Simulation summary

r2SCAN+rVV10 run on amorphous SiO2 with 2.1 OSiMe3 and 2.1 OH per nm², etch step (*O)3Si(OH) + HCl(g) → (*O)3SiCl + H2O(g) (HCl replacing OH), at the Si that starts bonded to O at 1.60, O at 1.61, O at 1.62 and O at 1.65 Å, whose 1.62 Å bond breaks, 1.45 nm² cell (remark: not checked against measurements; one patch of a glass that a learned potential made; one site of one small amorphous model) finished: E_ads of the reactant (negative if bound) = -0.33 eV, E(separated products) − E(separated reactants) = 0.37 eV, energy of the adsorbed products relative to the separated reactants = 0.37 eV, desorption energy E_des of the volatile product = 0.00 eV